crystal & space group & system & functional & remark & result \\
\hline
cubic elemental tantalum & Im$\bar{3}$m & one phosphorus atom captured by a single vacancy, vacancies in equilibrium, under 1 bar of P2, if no compound forms & r2SCAN meta-GGA & not checked against measurements; beyond the dilute limit, so only a formal value & common logarithm of the equilibrium P-to-host atom ratio in solid solution at 100 °C 16.9; common logarithm of the equilibrium P-to-host atom ratio in solid solution at 400 °C 7.7; common logarithm of the equilibrium P-to-host atom ratio in solid solution at 800 °C 3.6 \\
Zn transport along the coincidence interface of Cu(111) with SiO$_{2}$(0001) (α-quartz, O-terminated) & - & matched at 4:1 surface cells, rotated by 0°, SiO2 strained by 2.8% and 2.8% & RPBE & the same calculation in r2SCAN missed its lab check; an idealized interface; may depend on the cell's width & sum of migration energy along [$\bar{1}$01] and any defect formation energy 0.89 eV; sum of migration energy along [1$\bar{2}$1] and any defect formation energy 0.89 eV; activation energy in the easiest direction minus the bulk value -0.75 eV; ΔQ + E$_{seg}$ for the direction of lowest activation energy, with ΔQ = Q$_{gb}$ − Q$_{bulk}$ -0.89 eV \\
4H-carborundum & - & pair made of Mg at the Si position and F at the C position, 4H polytype, charge +1, on the Si site with 4 C at 1.88 to 1.89 Å and the C site with 4 Si at 1.88 to 1.90 Å, atom: Mg with 3 C at 2.05 to 2.07 Å and 1 F at 2.06 Å, part of the defect & r2SCAN meta-GGA & - & net Bader charge on Mg in the ground state 1.58 e \\
β-Ga2O3 & C2/m & Be on Ga's site next to S on O's site, charge -1, on the Ga site with 4 O at 1.84 to 1.87 Å and the O site with 3 Ga at 1.84 to 1.94 Å & r2SCAN meta-GGA & such values missed their lab check, which had only other elements & Ga 2p ΔBE (initial state, defective minus perfect crystal, 2-atom average at 2.9 Å from the defect center) -0.23 eV; Ga 2p ΔBE (initial state, defective minus perfect crystal, 2-atom average at 3.0 Å from the defect center) -0.34 eV; Ga 2p ΔBE (initial state, defective minus perfect crystal, 2-atom average at 3.7 Å from the defect center) -0.28 eV; initial-state Ga 2p core-level shift ΔE$_{B}$ with respect to the perfect crystal for the atom at 3.8 Å from the defect centre -0.42 eV \\
V_Ga close to the coherent Al$_{0.5}$Ga$_{0.5}$N/GaN(0001) heterointerface, Al$_{0.5}$Ga$_{0.5}$N strained to GaN & - & 4.1 Å into the Al0.5Ga0.5N from interface 1, the Ga face, (0001), of GaN against Al0.5Ga0.5N, at a site bonded to 4 N & HISS & one site in one model; a metastable level in HSE06; a broken-symmetry spin state; the same calculation in HSE06 missed its lab check & thermodynamic charge transition level ε(+1/0) referenced to the GaN valence band maximum 1.40 eV \\
Al/Ta-codoped ZrO$_{2}$ in the antipolar Pbca phase, 6.25 cation% Al and 6.25 cation% Ta & - & clamped to the polar phase's (001) plane at +2% biaxial strain, in its own lowest orientation, one quasi-random Zr28Al2Ta2O64 cell & r2SCAN meta-GGA & not checked against measurements & pseudocubic short-axis length 4.929 Å; length of the middle pseudocubic axis 5.131 Å; length of the longest pseudocubic cell edge 5.401 Å \\
Co_4/β-Si$_{3}$N$_{4}$(10$\bar{1}$0) with surface NH$_{2}$ and NH densities of 4.5 and 4.5 nm⁻², respectively & - & lowest form found, unreacted with the surface & DFT (PBEsol) & the same calculation in r2SCAN+rVV10 missed its lab check; an atom lies within the surface & E/atom above the bulk metal 2.47 eV; E$_{bind}$ per atom, free-atom reference (positive = stable) 3.35 eV; dissociation energy into adsorbed 2-atom and 2-atom clusters 3.07 eV \\
Zn on Al's site near the interface of amorphous Al2O3 on amorphous In3GaZn2O8 & - & 0.3 Å into the amorphous In3GaZn2O8 from interface 1, at a site bonded to 5 O & HSE06 hybrid DFT & one site in one model & net spin moment of the cell at charge +1 0.00 μ_B; shortest bond length of the Zn atom, to O, charge state +1 1.965 Å; intrinsic atomic orbital charge, Zn atom, q = +1 1.54 e \\